Simulation summary

[DFT-PBE] Sc2InAl2N5 in R-3m: elastic constant C13 = 85.37 GPa, elastic constant C33 = 438.0 GPa, elastic constant C44 = 111.1 GPa, Voigt-Reuss-Hill Poisson ratio ν_VRH = 0.243, v_L (polycrystal) = 8.513 km/s, S-wave velocity of the polycrystalline material = 4.959 km/s
[PBE+D4] La2SSe2 in No. 187: elastic constant C13 = 12.22 GPa, elastic constant C33 = 124.2 GPa, elastic constant C44 = 5.33 GPa, Voigt-Reuss-Hill Poisson ratio ν_VRH = 0.409, v_L (polycrystal) = 3.782 km/s, S-wave velocity of the polycrystalline material = 1.482 km/s
[DFT-PBE] CuCo in P-6m2: elastic constant C13 = 84.41 GPa, elastic constant C33 = 280.5 GPa, elastic constant C44 = 43.90 GPa, largest local spin magnetic moment μ_spin = 1.590 μB, in-plane Drude plasma frequency = 6.741 eV, ρ × λ (directional average) = 6.584 10⁻¹⁶ Ω m²
[DFT-PBEsol] MgCd2ZnTe4 in P3m1: elastic constant C13 = 27.64 GPa, elastic constant C33 = 74.72 GPa, elastic constant C44 = 11.77 GPa, Voigt-Reuss-Hill Poisson ratio ν_VRH = 0.345, v_L (polycrystal) = 3.380 km/s, S-wave velocity of the polycrystalline material = 1.643 km/s
[DFT-PBEsol] PbCdSe2 in No. 123: elastic constant C13 = 25.80 GPa, elastic constant C33 = 128.9 GPa, elastic constant C44 = 17.86 GPa, Voigt-Reuss-Hill Poisson ratio ν_VRH = 0.303, v_L (polycrystal) = 3.499 km/s, S-wave velocity of the polycrystalline material = 1.861 km/s
[PBE+D3(BJ)] In3GaSe4 in P3m1: elastic constant C13 = 11.37 GPa, elastic constant C33 = 37.65 GPa, elastic constant C44 = 8.53 GPa
[PBE+D3(BJ)] PtPb2 in P-3m1: elastic constant C13 = 47.93 GPa, elastic constant C33 = 82.32 GPa, elastic constant C44 = 23.35 GPa, Voigt-Reuss-Hill Poisson ratio ν_VRH = 0.376, v_L (polycrystal) = 2.298 km/s, S-wave velocity of the polycrystalline material = 1.024 km/s
[DFT-PBE] PbWO4 in No. 141: elastic constant C13 = 46.14 GPa, elastic constant C33 = 126.0 GPa, elastic constant C44 = 14.92 GPa, Voigt-Reuss-Hill Poisson ratio ν_VRH = 0.373, v_L (polycrystal) = 3.440 km/s, S-wave velocity of the polycrystalline material = 1.549 km/s
[DFT-r2SCAN] AlB2-type TaB2 in P6/mmm: elastic constant C13 = 208.7 GPa, elastic constant C33 = 465.8 GPa, elastic constant C44 = 215.8 GPa, Voigt-Reuss-Hill Poisson ratio ν_VRH = 0.235, v_L (polycrystal) = 6.919 km/s, S-wave velocity of the polycrystalline material = 4.072 km/s
[DFT-PBEsol] ordered Mg0.75Zn0.25Se in No. 166: elastic constant C13 = 39.73 GPa, elastic constant C33 = 127.8 GPa, elastic constant C44 = 40.68 GPa, Voigt-Reuss-Hill Poisson ratio ν_VRH = 0.252, v_L (polycrystal) = 5.095 km/s, S-wave velocity of the polycrystalline material = 2.934 km/s
[RPBE] NaAuHg in P-6m2: elastic constant C13 = 24.98 GPa, elastic constant C33 = 23.63 GPa, elastic constant C44 = 11.15 GPa, Voigt-Reuss-Hill Poisson ratio ν_VRH = 0.338, v_L (polycrystal) = 2.302 km/s, S-wave velocity of the polycrystalline material = 1.139 km/s
[DFT-PBEsol] ordered Sn0.5Si0.5C in No. 156: elastic constant C13 = 62.21 GPa, elastic constant C33 = 416.6 GPa, elastic constant C44 = 93.93 GPa
[DFT-PBE] YScAlN3 in No. 156: elastic constant C13 = 87.61 GPa, elastic constant C33 = 411.8 GPa, elastic constant C44 = 119.7 GPa, Voigt-Reuss-Hill Poisson ratio ν_VRH = 0.243, v_L (polycrystal) = 8.465 km/s, S-wave velocity of the polycrystalline material = 4.932 km/s
[DFT-PBEsol] ordered TlBr0.5I0.5 in No. 123: elastic constant C13 = 5.16 GPa, elastic constant C33 = 47.33 GPa, elastic constant C44 = 2.76 GPa
[DFT-PBEsol] WP in No. 109, using the TaP cell parameters: elastic constant C13 = 120.1 GPa, elastic constant C33 = 263.9 GPa, elastic constant C44 = 99.31 GPa, Voigt-Reuss-Hill Poisson ratio ν_VRH = 0.265, v_L (polycrystal) = 5.241 km/s, S-wave velocity of the polycrystalline material = 2.965 km/s
[DFT-PBEsol] CdNaO2 in No. 123: elastic constant C13 = 48.19 GPa, elastic constant C33 = 218.1 GPa, elastic constant C44 = 39.00 GPa
[DFT-PBE] Al3AsSb2 in P3m1: elastic constant C13 = 27.87 GPa, elastic constant C33 = 110.7 GPa, elastic constant C44 = 28.71 GPa
[DFT-PBE] TaCo2Al in No. 123: elastic constant C13 = 147.7 GPa, elastic constant C33 = 305.2 GPa, elastic constant C44 = 117.0 GPa, Voigt-Reuss-Hill Poisson ratio ν_VRH = 0.299, v_L (polycrystal) = 5.561 km/s, S-wave velocity of the polycrystalline material = 2.979 km/s
[PBE+D3(BJ)] Al4TeSe2S in No. 156: elastic constant C13 = 9.98 GPa, elastic constant C33 = 34.84 GPa, elastic constant C44 = 9.00 GPa, Voigt-Reuss-Hill Poisson ratio ν_VRH = 0.247
[rVV10] SrCaTe2 in P4/mmm: elastic constant C13 = 12.07 GPa, elastic constant C33 = 85.63 GPa, elastic constant C44 = 16.31 GPa, Voigt-Reuss-Hill Poisson ratio ν_VRH = 0.242, v_L (polycrystal) = 3.861 km/s, S-wave velocity of the polycrystalline material = 2.251 km/s
[DFT-r2SCAN] LuGa2AlO6 in R3: elastic constant C13 = 109.7 GPa, elastic constant C33 = 292.7 GPa, elastic constant C44 = 83.42 GPa, Voigt-Reuss-Hill Poisson ratio ν_VRH = 0.302, v_L (polycrystal) = 6.696 km/s, S-wave velocity of the polycrystalline material = 3.567 km/s
[r2SCAN+D3(BJ)] ordered AlP0.5As0.5 in No. 160: elastic constant C13 = 43.01 GPa, elastic constant C33 = 169.7 GPa, elastic constant C44 = 42.56 GPa, Voigt-Reuss-Hill Poisson ratio ν_VRH = 0.261, calculated Vickers hardness (empirical relation) = 7.311 GPa, v_L (polycrystal) = 6.951 km/s
[vdW-DF-C09] ordered K0.5Rb0.5H in No. 123: elastic constant C13 = -3.82 GPa, elastic constant C33 = 56.37 GPa, elastic constant C44 = 5.78 GPa, Voigt-Reuss-Hill Poisson ratio ν_VRH = 0.198, v_L (polycrystal) = 3.562 km/s, S-wave velocity of the polycrystalline material = 2.185 km/s
[r2SCAN+D3(BJ)-ATM] InAl2P2Sb in No. 156: elastic constant C13 = 37.53 GPa, elastic constant C33 = 141.7 GPa, elastic constant C44 = 31.80 GPa, Voigt-Reuss-Hill Poisson ratio ν_VRH = 0.275, calculated Vickers hardness (empirical relation) = 5.651 GPa, v_L (polycrystal) = 5.526 km/s
[DFT-PBEsol] YGaN2 in No. 166: elastic constant C13 = 99.99 GPa, elastic constant C33 = 344.6 GPa, elastic constant C44 = 61.60 GPa, Voigt-Reuss-Hill Poisson ratio ν_VRH = 0.388, v_L (polycrystal) = 6.124 km/s, S-wave velocity of the polycrystalline material = 2.621 km/s
[DFT-PBE] AlSc2N3 in No. 164: elastic constant C13 = 87.42 GPa, elastic constant C33 = 463.6 GPa, elastic constant C44 = 133.6 GPa, Voigt-Reuss-Hill Poisson ratio ν_VRH = 0.222, v_L (polycrystal) = 9.817 km/s, S-wave velocity of the polycrystalline material = 5.866 km/s
[DFT-PBEsol] CdZn3S3Se in No. 156: elastic constant C13 = 44.69 GPa, elastic constant C33 = 131.2 GPa, elastic constant C44 = 21.29 GPa, Voigt-Reuss-Hill Poisson ratio ν_VRH = 0.332, v_L (polycrystal) = 4.702 km/s, S-wave velocity of the polycrystalline material = 2.356 km/s
[PBE+D3(BJ)] ordered InSe0.5S0.5 in No. 164: elastic constant C13 = 13.37 GPa, elastic constant C33 = 37.11 GPa, elastic constant C44 = 9.29 GPa, Voigt-Reuss-Hill Poisson ratio ν_VRH = 0.275
[DFT-PBEsol] ZrMoN2 in No. 123, using the ZrHfN2 cell parameters: elastic constant C13 = 108.3 GPa, elastic constant C33 = 445.0 GPa, elastic constant C44 = 84.18 GPa, Voigt-Reuss-Hill Poisson ratio ν_VRH = 0.300, v_L (polycrystal) = 6.829 km/s, S-wave velocity of the polycrystalline material = 3.653 km/s
[DFT-PBEsol] K2BaMgP2O8 in P-3m1: elastic constant C13 = 30.77 GPa, elastic constant C33 = 154.2 GPa, elastic constant C44 = 38.94 GPa, Voigt-Reuss-Hill Poisson ratio ν_VRH = 0.249, v_L (polycrystal) = 6.143 km/s, S-wave velocity of the polycrystalline material = 3.552 km/s
[r2SCAN+D3(BJ)] La2GeCl2 in No. 166: elastic constant C13 = 13.19 GPa, elastic constant C33 = 25.83 GPa, elastic constant C44 = 8.83 GPa, Voigt-Reuss-Hill Poisson ratio ν_VRH = 0.263
[DFT-PBEsol] LuIn2Ge in No. 123: elastic constant C13 = 55.54 GPa, elastic constant C33 = 99.66 GPa, elastic constant C44 = 33.13 GPa, Voigt-Reuss-Hill Poisson ratio ν_VRH = 0.316, v_L (polycrystal) = 3.507 km/s, S-wave velocity of the polycrystalline material = 1.820 km/s